Calculated properties

* tetragonal ZrTa2 (I4/mmm, no. 139), -3% strain applied along the [001] axis: EAM (force field) elastic strain energy 6.531 meV per atom, uniaxial normal stress (compression negative) -3.551 GPa
* tetragonal AgO (I4_1/a, no. 88), biaxially strained by +3% in the (100) plane: LAK elastic strain energy 5.638 meV per atom, average in-plane stress (σxx + σyy)/2 (tensile > 0) 2.365 GPa
* TiGeSi2N4O2 (P1), +2.4% uniaxial strain along [010], other dimensions held: PBEsol (remark: doubtful) elastic strain energy 4.784 meV per atom
* monoclinic Ge2SiN4 (Cc, no. 9), biaxially strained by -0.5% in the (001) plane: PET-OMat-S (machine-learned potential) elastic strain energy 0.744 meV per atom, average in-plane stress (σxx + σyy)/2 (tensile > 0) -2.198 GPa
* cubic In3GaN4 (P-43m, no. 215), biaxially strained by +0.75% in the (001) plane: GFN1-xTB (tight binding) elastic strain energy 0.602 meV per atom, average in-plane stress (σxx + σyy)/2 (tensile > 0) 0.801 GPa
* hexagonal CsTaS3 (P6_3mc, no. 186), biaxially strained by -2% in the (0001) plane: PBEsol elastic strain energy 3.076 meV per atom, average in-plane stress (σxx + σyy)/2 (tensile > 0) -0.987 GPa
* Cd6S5Se (Cm), +3% biaxial strain in the (001) plane: PBEsol elastic strain energy 8.875 meV per atom, average in-plane stress (σxx + σyy)/2 (tensile > 0) 1.952 GPa
* monoclinic W4S3Se5 (Cm, no. 8), biaxially strained by -0.75% in the (100) plane: CHGNet 0.3.0+D3(BJ) (machine-learned potential) elastic strain energy 1.334 meV per atom, average in-plane stress (σxx + σyy)/2 (tensile > 0) -1.452 GPa